Q: What does r2SCAN+rVV10 give for tetragonal ordered NaGa0.5Al0.5Se2 (No. 82)?
A: The occupation n_4s per Ga atom is 1.0, the occupied Ga 4s band center relative to the valence band maximum is -6.85 eV, the occupation n_4p per Ga atom is 1.7, the occupation n_3p per Al atom is 1.7, the occupation n_4p per Se atom is 4.8 and the occupied Se 4p band center relative to the valence band maximum is -1.70 eV.